compound; system; functional; remark; depth coordinate of the projectile at time 43.7 fs [Å]; depth coordinate of the projectile at time 55.7 fs [Å]; depth coordinate of the projectile at time 138.7 fs [Å]; depth coordinate of the projectile at time 297.7 fs [Å]; depth coordinate of the projectile at time 423.7 fs [Å]; depth coordinate of the projectile at time 555.7 fs [Å]
Cl-modified Si(100) (10.2 Cl nm⁻² added to the bare p(2×2) buckled-dimer reconstruction); one impact of a neutral 15 eV Ar atom, incident at 0° to the surface normal, trajectory 1.55 Å and 1.81 Å from two Cl atoms at 0.7 Å and 1.9 Å below the top respectively, 0 K slab, depth zero at the host's highest atom and increasing inward; r2SCAN molecular dynamics; one trajectory, not a mean; 0.45; 0.93; 2.82; 2.03; 0.43; -1.90